Calculated properties

incorporated water (one molecule, as H2O or two hydroxyls) in amorphous In-Ga-Zn-O with [In]:[Ga]:[Zn] = 4:1:1, charge 0, as two hydroxyls, with O bonded to In at 2.25 Å, In at 2.28 Å, In at 2.46 Å, and O bonded to In at 2.30 Å, In at 2.36 Å, In at 2.43 Å, In at 2.55 Å by r²SCAN (remark: a learned potential made the glass) -> harmonic frequency of the defect's highest localized mode with the host clamped 3459 cm⁻¹, mean QTAIM charge of those O atoms -1.31 e
wurtzite AlN with B on 16.7% of the cation sites, stress-free, one quasi-random Al40B8N48 cell by LDA (remark: the same calculation in r2SCAN+rVV10 missed its lab check) -> high-frequency dielectric constant perpendicular to the c axis 4.60, ε∞ (E ∥ c) 4.80